Simulation summary

La-Pt-Bi compound LaPtBi (space group P6_3mc, No. 186) by r²SCAN => density of states within about 0.4 eV of the Fermi level 0.299 states/eV per atom